{"compound": "ordered Cd0.375Mg0.625S0.625Se0.375", "space_group": "#8", "method": "PBE", "crystal density [g/cm^3]": 3.484, "mean nearest-neighbour distance [angstrom]": 2.510, "unit-cell parameter a [angstrom]": 27.99, "unit-cell edge length b [angstrom]": 4.176, "length of lattice vector c [angstrom]": 7.225, "β angle of the conventional unit cell [deg]": 104.9}
{"compound": "Fe4Co6Mn5Ni", "space_group": "#69", "method": "PBE", "remark": "doubtful", "crystal density [g/cm^3]": 8.550, "mean nearest-neighbour distance [angstrom]": 2.476, "unit-cell parameter a [angstrom]": 6.986, "unit-cell edge length b [angstrom]": 7.091, "length of lattice vector c [angstrom]": 14.28, "avg. distance from Ni to its 12 NNs [angstrom]": 2.508}
{"compound": "ordered AgCuZn0.5Cd0.5", "space_group": "#44", "method": "PBEsol", "crystal density [g/cm^3]": 9.094, "mean nearest-neighbour distance [angstrom]": 2.605, "avg. distance from Cd to its 16 NNs [angstrom]": 3.046, "avg. distance from Zn to its 16 NNs [angstrom]": 3.047}
{"compound": "LuYIr6BC3", "space_group": "#187", "method": "PBE", "crystal density [g/cm^3]": 15.36, "mean nearest-neighbour distance [angstrom]": 2.343, "unit-cell parameter a [angstrom]": 5.384, "length of lattice vector c [angstrom]": 6.305, "avg. distance from B to its 6 NNs [angstrom]": 2.251, "avg. distance from C to its 6 NNs [angstrom]": 2.202}
{"compound": "TaVMoWO11", "space_group": "R3m", "method": "PBE+D3(BJ)", "crystal density [g/cm^3]": 5.092, "mean nearest-neighbour distance [angstrom]": 1.788, "unit-cell parameter a [angstrom]": 5.561, "length of lattice vector c [angstrom]": 25.12, "avg. distance from Mo to its 4 NNs [angstrom]": 1.770, "avg. distance from W to its 4 NNs [angstrom]": 1.793}
{"compound": "Sc4O3Se2S", "space_group": "#5", "method": "PBE", "crystal density [g/cm^3]": 4.088, "mean nearest-neighbour distance [angstrom]": 2.270, "unit-cell parameter a [angstrom]": 10.20, "unit-cell edge length b [angstrom]": 5.978, "length of lattice vector c [angstrom]": 6.475, "β angle of the conventional unit cell [deg]": 120.7}
{"compound": "ordered AgBr0.75Cl0.25", "space_group": "#221", "method": "PBE", "crystal density [g/cm^3]": 6.059, "mean nearest-neighbour distance [angstrom]": 2.893, "unit-cell parameter a [angstrom]": 5.785, "avg. distance from Br to its 6 NNs [angstrom]": 2.893, "avg. distance from Cl to its 6 NNs [angstrom]": 2.893}
{"compound": "CoCu2S4", "space_group": "#74", "method": "r²SCAN", "crystal density [g/cm^3]": 4.750, "mean nearest-neighbour distance [angstrom]": 2.256, "unit-cell parameter a [angstrom]": 6.717, "unit-cell edge length b [angstrom]": 6.810, "length of lattice vector c [angstrom]": 9.608, "avg. distance from Co to its 4 NNs [angstrom]": 2.251}
{"compound": "Ba4SnPb3S8", "space_group": "P1", "method": "r²SCAN", "crystal density [g/cm^3]": 5.204, "mean nearest-neighbour distance [angstrom]": 2.803, "unit-cell parameter a [angstrom]": 6.233, "unit-cell edge length b [angstrom]": 6.308, "length of lattice vector c [angstrom]": 12.57, "avg. distance from Sn to its 3 NNs [angstrom]": 2.599}
{"compound": "Pb4Hf2TiSnO12", "space_group": "#44", "method": "PBE", "crystal density [g/cm^3]": 9.046, "mean nearest-neighbour distance [angstrom]": 2.095, "unit-cell parameter a [angstrom]": 8.184, "unit-cell edge length b [angstrom]": 8.235, "length of lattice vector c [angstrom]": 8.413, "avg. distance from Ti to its 5 NNs [angstrom]": 1.965}
{"compound": "ordered Sn0.2Si0.8", "space_group": "#12", "method": "r²SCAN", "crystal density [g/cm^3]": 3.381, "mean nearest-neighbour distance [angstrom]": 2.395, "unit-cell parameter a [angstrom]": 13.28, "unit-cell edge length b [angstrom]": 3.997, "length of lattice vector c [angstrom]": 9.800, "β angle of the conventional unit cell [deg]": 119.2}
{"compound": "BiSb3Se2Te2S2", "space_group": "#8", "method": "PBE+D3(BJ)", "crystal density [g/cm^3]": 6.217, "mean nearest-neighbour distance [angstrom]": 2.809, "unit-cell parameter a [angstrom]": 19.69, "unit-cell edge length b [angstrom]": 4.082, "length of lattice vector c [angstrom]": 7.024, "β angle of the conventional unit cell [deg]": 95.76}
{"compound": "NiPd3GeSi3", "space_group": "#6", "method": "PBEsol", "crystal density [g/cm^3]": 7.814, "mean nearest-neighbour distance [angstrom]": 2.384, "unit-cell parameter a [angstrom]": 5.506, "unit-cell edge length b [angstrom]": 3.436, "length of lattice vector c [angstrom]": 6.009, "β angle of the conventional unit cell [deg]": 90.25}
{"compound": "ordered LiTa0.5Nb0.5O3", "space_group": "#146", "method": "PBE", "crystal density [g/cm^3]": 5.868, "mean nearest-neighbour distance [angstrom]": 1.938, "unit-cell parameter a [angstrom]": 5.190, "length of lattice vector c [angstrom]": 13.96, "avg. distance from Ta to its 6 NNs [angstrom]": 2.012, "avg. distance from Nb to its 6 NNs [angstrom]": 2.014}
{"compound": "ordered ZnTe0.5Se0.25S0.25", "space_group": "#111", "method": "PBEsol", "crystal density [g/cm^3]": 5.378, "mean nearest-neighbour distance [angstrom]": 2.443, "unit-cell parameter a [angstrom]": 5.797, "length of lattice vector c [angstrom]": 5.769, "avg. distance from Se to its 4 NNs [angstrom]": 2.475, "avg. distance from Te to its 4 NNs [angstrom]": 2.593}
{"compound": "Zr2Si3Ge", "space_group": "Pm", "method": "PBEsol", "crystal density [g/cm^3]": 5.630, "mean nearest-neighbour distance [angstrom]": 2.580, "avg. distance from Ge to its 6 NNs [angstrom]": 2.686, "avg. distance from Si to its 6 NNs [angstrom]": 2.638}